DFT results

crystal, system, functional, remark, "E_th (thermochemical, 0 K) [eV]"
reaction CaF₂(g) + e⁻ → CaF⁺(g) + F⁻(g) + e⁻, -, PBE0-D3(BJ)//ωB97X-D3(BJ), not checked against measurements, 8.44
the gas-phase ion-pair formation e⁻ + CF3Cl → CF3⁺ + Cl⁻ + e⁻, -, PBE0-D3(BJ)//ωB97X-D3(BJ), not checked against measurements, 9.18
the gas-phase dissociative electron attachment e⁻ + SiF3(dmp) → SiF2(dmp) + F⁻, dmp: 3-dimethylaminopropyl, PBE0-D3(BJ)//ωB97X-D3(BJ), not checked against measurements, 3.35
gas-phase dissociative electron attachment e⁻ + LaCl3(OMe2) → LaCl2(OMe2)⁻ + Cl, -, r2SCAN-D4//ωB97X-D3(BJ), not checked against measurements, 4.84